Calculations on CH$_{3}$C(O)CHC(O)CO adsorbed on the Cu (111) facet with rev-vdW-DF2 yield a shortest adsorbate-to-substrate O–Cu bond distance of 2.03 angstrom, a shortest adsorbate-to-substrate C–Cu bond distance of 1.98 angstrom, a r$_{max}$(C–C), adsorbate-internal bonds of 1.54 angstrom and a longest C–O bond in the adsorbed species of 1.27 angstrom.